Formula & Symmetry & Case & Method & Remark & ¹⁷O principal hyperfine coupling constant (smallest in magnitude) [MHz] & ¹⁷O principal hyperfine coupling constant (middle by magnitude) [MHz] & Principal component of A(¹⁷O) with the largest absolute value [MHz] & A_iso^core(¹⁷O) [MHz] \\
\hline
HfO2 & Pca21 & Ti_{Hf} defect, charge -1, spin 1/2, about C1 symmetry, nucleus: O with 1 Ti at 2.03 Å and 2 Hf at 2.10 Å, 2.03 Å from the atom with the most spin & HSE06 hybrid DFT & the electron may be partly the host's own & 0.16 & 5.15 & 5.78 & -0.15 \\
α-Al2O3 & R-3c & Ag_{Al} defect, charge -1, spin 1/2, about C1 symmetry, nucleus: O with 3 Al at 1.79 to 1.92 Å and 1 Ag at 2.31 Å, 2.31 Å from the atom with the most spin & HSE06 hybrid DFT & - & -0.09 & -0.15 & -11.0 & 2.55 \\
monoclinic ZrO2 & P21/c & N_{O}-Mg_{Zr} complex, charge 0, spin 1/2, on the O site with 3 Zr at a mean 2.09 Å, about C1 symmetry, nucleus: O with 3 Zr at 2.03 to 2.14 Å, 2.67 Å from the atom with the most spin & HSE06 hybrid DFT & - & -6.53 & -6.62 & -23.3 & 4.43 \\
rutile TiO2 & P42/mnm & Tc_{Ti} defect, charge -1, spin 1, about D2h symmetry, nucleus: O with 3 Ti at 1.93 to 1.99 Å, 5.39 Å from the atom with the most spin, mean of 4 alike & HSE06 hybrid DFT & - & -0.06 & -0.11 & -0.59 & 0.10 \\
rutile GeO2 & P42/mnm & Si_{Ge}-Al_{Ge} complex, charge 0, spin 1/2, about Cs symmetry, nucleus: O with 1 Si at 1.94 Å, 1 Al at 2.01 Å and 1 Ge at 2.02 Å, with the most spin & HSE06 hybrid DFT & - & 64.6 & 67.0 & -302 & 105 \\
monoclinic Ga2O3 & - & Li_{i}-Fe_{Ga} complex, charge +1, spin 5/2, on the Ga site with 6 O at a mean 2.00 Å, about C1 symmetry, nucleus: O with 3 Ga at 1.87 to 2.08 Å and 1 Fe at 2.11 Å, 2.11 Å from the atom with the most spin & HSE06 hybrid DFT & - & -7.00 & -7.11 & -15.5 & 2.05 \\
B1 MgO & - & Ti_{Mg}-Ga_{Mg} complex, charge -1, spin 1, about C2v symmetry, nucleus: O with 5 Mg at 2.03 to 2.11 Å and 1 Ti at 2.20 Å, 2.2 Å from the atom with the most spin, mean of 2 alike & HSE06 hybrid DFT & - & -0.79 & -1.67 & 4.39 & 1.76 \\
bixbyite In2O3 & Ia-3 & Os_{In} defect, charge +2, spin 3/2, on the In site with 6 O at a mean 2.18 Å, about S6 symmetry, nucleus: O with 4 In at 2.16 to 2.21 Å, 4.49 Å from the atom with the most spin, mean of 6 alike & HSE06 hybrid DFT & - & 0.02 & -0.23 & -0.64 & 0.13 \\
HfSiO4 & I41/amd & F on O's site next to P on Si's site, charge -1, spin 1/2, about C1 symmetry, nucleus: O with 1 P at 1.70 Å and 2 Hf at 2.11 to 2.16 Å, 1.7 Å from the atom with the most spin & HSE06 hybrid DFT & this charge is never the stable one & -55.0 & -56.3 & -112 & 14.1 \\
α-quartz SiO2 & P3221 & Zr_{Si}-N_{O} complex, charge +2, spin 1/2, about C1 symmetry, nucleus: O with 1 N at 1.32 Å, 1 Si at 1.74 Å and 1 Zr at 2.89 Å, 1.32 Å from the atom with the most spin & HSE06 hybrid DFT & - & 17.2 & 20.8 & -138 & 42.1 \\
cubic Y2O3 & Ia-3 & interstitial O next to interstitial O, charge +1, spin 1/2, about C1 symmetry, nucleus: O with 1 O at 1.46 Å and 3 Y at 2.23 to 2.43 Å, part of the defect, 2.72 Å from the atom with the most spin & HSE06 hybrid DFT & - & 0.74 & 2.36 & 3.82 & 0.52 \\